As replacing Ga near the interface of Al2O3 on As-terminated GaAs(001), interface 2 (lower, As-terminated GaAs (001) vs Al2O3), 5.2 Å into GaAs, site with 4 As bonds | HSE (remark: one site in one model; this method missed its lab check) | Et − Ev (+2/+1), GaAs: 0.32 eV | (+2/+1) charge transition level below the CBM of GaAs: 0.93 eV | (+2/+1) charge transition level above the VBM of amorphous Al2O3: 3.99 eV | thermodynamic transition level (+2/+1), energy below the conduction band minimum of amorphous Al2O3: 1.44 eV | Et − Ev (+1/0), GaAs: 0.63 eV | (+1/0) charge transition level below the CBM of GaAs: 0.62 eV
V_As near the In0.5Ga0.5P/GaAs(001) interface, with the In0.5Ga0.5P pseudomorphic, 2.1 Å from the interface 1 plane, in GaAs, coordinated to 4 Ga | TASK (remark: one site in one model; the same calculation in HSE06 missed its lab check) | Et − Ev (+1/-1), GaAs: 0.66 eV
As monovacancy near the interface of HfO2-capped, Ga-terminated GaAs(001), 1.8 Å deep in GaAs, measured from interface 1 (upper cation-terminated (001) face of GaAs against HfO2), 4 Ga neighbours | HSE (remark: one site in one model; one charge is only metastable; includes a wider rearrangement of the stack; not converged with the cell's size; this method missed its lab check) | Et − Ev (-1/-2), GaAs: 1.70 eV | (-1/-2) charge transition level below the CBM of GaAs: -0.45 eV | (-1/-2) charge transition level above the VBM of amorphous HfO2: 3.87 eV | thermodynamic transition level (-1/-2), energy below the conduction band minimum of amorphous HfO2: 1.68 eV
V_As near the Al0.25Ga0.75As/GaAs(001) interface, with the Al0.25Ga0.75As pseudomorphic, distance into Al0.25Ga0.75As from interface 1: 5.0 Å, first coordination shell of 1 Al and 3 Ga | HISS (remark: one site in one model; the same calculation in HSE06 missed its lab check) | Et − Ev (+3/+1), GaAs: 0.09 eV